DFT results

Task: estimate the r²SCAN result for triclinic In4O12Sn3 (space group No. 1).
Answer: density of states effective mass for electrons 0.20 m_0, electron effective density of states (Nc) at room temperature 2.2e+18 cm^-3, spacing of the two lowest CBs 4.06 eV, effective mass of holes 7.9 m_0, hole DOS effective mass 9.9 m_0 and NV (300 K) 7.8e+20 cm^-3

Q: What does r2SCAN+rVV10 give for rhombohedral DyNaTe2 (space group No. 166)?
A: The density of states effective mass for electrons is 1.2 m_0, the electron effective density of states (Nc) at room temperature is 3.5e+19 cm^-3, the spacing of the two lowest CBs is 2.06 eV, the effective mass of holes is 0.51 m_0, the hole DOS effective mass is 1.0 m_0 and the NV (300 K) is 2.7e+19 cm^-3.

Task: estimate the r²SCAN result for orthorhombic lead aluminate (space group No. 40).
Answer: density of states effective mass for electrons 2.0 m_0, electron effective density of states (Nc) at room temperature 7.2e+19 cm^-3, spacing of the two lowest CBs 1.06 eV, effective mass of holes 2.5 m_0, hole DOS effective mass 5.7 m_0 and NV (300 K) 3.4e+20 cm^-3

Task: estimate the r2SCAN+rVV10 result for Tl2HgGeSe4 (space group I-42m).
Answer: density of states effective mass for electrons 0.65 m_0, electron effective density of states (Nc) at room temperature 1.3e+19 cm^-3, spacing of the two lowest CBs 0.83 eV, effective mass of holes 0.62 m_0, hole DOS effective mass 0.77 m_0 and NV (300 K) 1.7e+19 cm^-3

Q: What does r2SCAN+rVV10 give for orthorhombic BrClCsH (space group No. 46)?
A: The density of states effective mass for electrons is 0.43 m_0, the electron effective density of states (Nc) at room temperature is 7e+18 cm^-3, the spacing of the two lowest CBs is 0.63 eV, the effective mass of holes is 2.3 m_0, the hole DOS effective mass is 3.3 m_0 and the NV (300 K) is 1.5e+20 cm^-3.

Task: estimate the r²SCAN result for orthorhombic BrO2PbSb (space group No. 63).
Answer: density of states effective mass for electrons 0.34 m_0, electron effective density of states (Nc) at room temperature 5e+18 cm^-3, spacing of the two lowest CBs 0.29 eV, effective mass of holes 1.9 m_0, hole DOS effective mass 6.0 m_0 and NV (300 K) 3.7e+20 cm^-3

Task: estimate the r²SCAN result for monoclinic F4NaRh (space group No. 14).
Answer: density of states effective mass for electrons 7.4 m_0, electron effective density of states (Nc) at room temperature 5e+20 cm^-3, spacing of the two lowest CBs 0.96 eV, effective mass of holes 11 m_0, hole DOS effective mass 17 m_0 and NV (300 K) 1.8e+21 cm^-3

Q: What does r²SCAN give for hexagonal Ca4Na3O15P3Te (space group No. 173)?
A: The density of states effective mass for electrons is 4.7 m_0, the electron effective density of states (Nc) at room temperature is 2.5e+20 cm^-3, the spacing of the two lowest CBs is 0.42 eV, the hole DOS effective mass is 22 m_0, the NV (300 K) is 2.6e+21 cm^-3 and the splitting of the top two valence bands is 0.00 eV.

Q: What does r2SCAN+rVV10 give for Pb5SnS6 (space group C2/m)?
A: The density of states effective mass for electrons is 0.36 m_0, the electron effective density of states (Nc) at room temperature is 5.5e+18 cm^-3, the spacing of the two lowest CBs is 1.05 eV, the effective mass of holes is 0.14 m_0, the hole DOS effective mass is 0.19 m_0 and the NV (300 K) is 2e+18 cm^-3.

Task: estimate the r2SCAN+rVV10 result for monoclinic Br9Nb3Tl2 (space group No. 12).
Answer: density of states effective mass for electrons 12 m_0, electron effective density of states (Nc) at room temperature 1e+21 cm^-3, spacing of the two lowest CBs 0.00 eV, effective mass of holes 3.9 m_0, hole DOS effective mass 3.3 m_0 and NV (300 K) 1.5e+20 cm^-3

Q: What does r²SCAN give for keatite (silicon(IV) oxide)?
A: The density of states effective mass for electrons is 0.53 m_0, the electron effective density of states (Nc) at room temperature is 9.7e+18 cm^-3, the spacing of the two lowest CBs is 1.91 eV, the effective mass of holes is 6.9 m_0, the hole DOS effective mass is 17 m_0 and the NV (300 K) is 1.8e+21 cm^-3.

Task: estimate the r²SCAN result for orthorhombic CaCuSSe2Tm (space group No. 63).
Answer: density of states effective mass for electrons 0.68 m_0, electron effective density of states (Nc) at room temperature 1.4e+19 cm^-3, spacing of the two lowest CBs 0.42 eV, effective mass of holes 0.98 m_0, hole DOS effective mass 1.3 m_0 and NV (300 K) 3.6e+19 cm^-3

Task: estimate the r2SCAN+rVV10 result for alpha-platinic iodide.
Answer: density of states effective mass for electrons 8.1 m_0, electron effective density of states (Nc) at room temperature 5.8e+20 cm^-3, spacing of the two lowest CBs 0.00 eV, effective mass of holes 2.3 m_0, hole DOS effective mass 2.2 m_0 and NV (300 K) 8.3e+19 cm^-3

Task: estimate the r2SCAN+rVV10 result for C8H24Cl2N2Si4 (space group P21/c).
Answer: density of states effective mass for electrons 0.56 m_0, electron effective density of states (Nc) at room temperature 1e+19 cm^-3, spacing of the two lowest CBs 0.60 eV, effective mass of holes 7.6 m_0, hole DOS effective mass 5.8 m_0 and NV (300 K) 3.5e+20 cm^-3

Q: What does r2SCAN+U give for MnCmO3 (space group Pnma)?
A: The density of states effective mass for electrons is 1.5 m_0, the electron effective density of states (Nc) at room temperature is 4.4e+19 cm^-3, the E(next same-spin CB) − E(lowest CB) is 0.87 eV, the separation between Ec↑ and Ec↓ is 2.04 eV, the effective mass of holes is 2.7 m_0 and the hole DOS effective mass is 2.9 m_0.

Task: estimate the r²SCAN result for CaAgPO4 (space group Cmcm).
Answer: density of states effective mass for electrons 0.45 m_0, electron effective density of states (Nc) at room temperature 7.5e+18 cm^-3, spacing of the two lowest CBs 2.06 eV, effective mass of holes 1.6 m_0, hole DOS effective mass 5.9 m_0 and NV (300 K) 3.6e+20 cm^-3

Task: estimate the r2SCAN+rVV10 result for tetragonal P4S12U (space group No. 88).
Answer: density of states effective mass for electrons 9.5 m_0, electron effective density of states (Nc) at room temperature 7.3e+20 cm^-3, E(next same-spin CB) − E(lowest CB) 0.00 eV, separation between Ec↑ and Ec↓ 0.83 eV, hole DOS effective mass 11 m_0 and NV (300 K) 8.7e+20 cm^-3

Task: estimate the r²SCAN result for monoclinic Al4O7Zn (space group No. 15).
Answer: density of states effective mass for electrons 0.42 m_0, electron effective density of states (Nc) at room temperature 6.7e+18 cm^-3, spacing of the two lowest CBs 2.77 eV, effective mass of holes 12 m_0, hole DOS effective mass 18 m_0 and NV (300 K) 2e+21 cm^-3

Q: What does r2SCAN+rVV10 give for monoclinic C2HO2Br3 (space group No. 15)?
A: The density of states effective mass for electrons is 4.5 m_0, the electron effective density of states (Nc) at room temperature is 2.4e+20 cm^-3, the spacing of the two lowest CBs is 0.00 eV, the effective mass of holes is 8.2 m_0, the hole DOS effective mass is 13 m_0 and the NV (300 K) is 1.2e+21 cm^-3.

Task: estimate the r²SCAN result for NaBiCdO4 (space group Imma).
Answer: density of states effective mass for electrons 0.41 m_0, electron effective density of states (Nc) at room temperature 6.5e+18 cm^-3, spacing of the two lowest CBs 1.73 eV, effective mass of holes 3.1 m_0, hole DOS effective mass 7.4 m_0 and NV (300 K) 5.1e+20 cm^-3

Q: What does r2SCAN+rVV10 give for monoclinic AcNpRb2Se4 (space group No. 10)?
A: The density of states effective mass for electrons is 0.46 m_0, the electron effective density of states (Nc) at room temperature is 7.8e+18 cm^-3, the E(next same-spin CB) − E(lowest CB) is 0.09 eV, the separation between Ec↑ and Ec↓ is 0.28 eV, the effective mass of holes is 0.84 m_0 and the hole DOS effective mass is 1.1 m_0.

Q: What does r2SCAN+rVV10 give for rhombohedral Br2HSc (space group No. 160)?
A: The density of states effective mass for electrons is 5.7 m_0, the electron effective density of states (Nc) at room temperature is 3.4e+20 cm^-3, the spacing of the two lowest CBs is 0.16 eV, the effective mass of holes is 1.1 m_0, the hole DOS effective mass is 1.5 m_0 and the NV (300 K) is 4.6e+19 cm^-3.

Task: estimate the r2SCAN+rVV10 result for ZnBeTe2 (space group Pmn21).
Answer: density of states effective mass for electrons 0.68 m_0, electron effective density of states (Nc) at room temperature 1.4e+19 cm^-3, spacing of the two lowest CBs 0.36 eV, effective mass of holes 0.42 m_0, hole DOS effective mass 0.85 m_0 and NV (300 K) 2e+19 cm^-3

Q: What does r2SCAN+U give for tetragonal GaNbO6V (space group No. 102)?
A: The density of states effective mass for electrons is 6.2 m_0, the electron effective density of states (Nc) at room temperature is 3.9e+20 cm^-3, the E(next same-spin CB) − E(lowest CB) is 0.00 eV, the effective mass of holes is 15 m_0, the hole DOS effective mass is 19 m_0 and the NV (300 K) is 2.1e+21 cm^-3.

Q: What does r²SCAN give for Na3Er2PuS6 (space group C2/m)?
A: The density of states effective mass for electrons is 18 m_0, the electron effective density of states (Nc) at room temperature is 1.9e+21 cm^-3, the E(next same-spin CB) − E(lowest CB) is 0.06 eV, the hole DOS effective mass is 22 m_0, the NV (300 K) is 2.7e+21 cm^-3 and the separation of the two highest valence bands in the VBM spin channel is 0.13 eV.

Q: What does r²SCAN give for monoclinic hafnium(IV) oxide (space group No. 12)?
A: The density of states effective mass for electrons is 1.3 m_0, the electron effective density of states (Nc) at room temperature is 3.8e+19 cm^-3, the spacing of the two lowest CBs is 0.91 eV, the effective mass of holes is 2.3 m_0, the hole DOS effective mass is 2.7 m_0 and the NV (300 K) is 1.1e+20 cm^-3.

Task: estimate the r2SCAN+rVV10 result for orthorhombic MgRb2Te2 (space group No. 72).
Answer: density of states effective mass for electrons 0.25 m_0, electron effective density of states (Nc) at room temperature 3.2e+18 cm^-3, spacing of the two lowest CBs 0.86 eV, effective mass of holes 1.8 m_0, hole DOS effective mass 2.2 m_0 and NV (300 K) 8.2e+19 cm^-3

Q: What does r²SCAN give for orthorhombic Li14O14Pb3Rb2 (space group No. 71)?
A: The density of states effective mass for electrons is 0.59 m_0, the electron effective density of states (Nc) at room temperature is 1.1e+19 cm^-3, the spacing of the two lowest CBs is 1.02 eV, the effective mass of holes is 4.1 m_0, the hole DOS effective mass is 6.3 m_0 and the NV (300 K) is 3.9e+20 cm^-3.

Task: estimate the r2SCAN+rVV10 result for triclinic C16H16O3 (space group No. 2).
Answer: density of states effective mass for electrons 12 m_0, electron effective density of states (Nc) at room temperature 1e+21 cm^-3, spacing of the two lowest CBs 0.00 eV, effective mass of holes 17 m_0, hole DOS effective mass 12 m_0 and NV (300 K) 1e+21 cm^-3

Q: What does r2SCAN+rVV10 give for C18H18ClN3O4 (space group P1)?
A: The density of states effective mass for electrons is 7.6 m_0, the electron effective density of states (Nc) at room temperature is 5.3e+20 cm^-3, the spacing of the two lowest CBs is 0.81 eV, the effective mass of holes is 17 m_0, the hole DOS effective mass is 12 m_0 and the NV (300 K) is 1.1e+21 cm^-3.

Task: estimate the r2SCAN+rVV10 result for Tl2SrHgBr6 (space group R3).
Answer: density of states effective mass for electrons 2.1 m_0, electron effective density of states (Nc) at room temperature 7.7e+19 cm^-3, spacing of the two lowest CBs 1.68 eV, effective mass of holes 3.7 m_0, hole DOS effective mass 6.4 m_0 and NV (300 K) 4e+20 cm^-3

Q: What does r²SCAN give for Ca4N2HBr (space group R-3m)?
A: The density of states effective mass for electrons is 2.1 m_0, the electron effective density of states (Nc) at room temperature is 7.5e+19 cm^-3, the spacing of the two lowest CBs is 0.28 eV, the effective mass of holes is 6.8 m_0, the hole DOS effective mass is 25 m_0 and the NV (300 K) is 3.1e+21 cm^-3.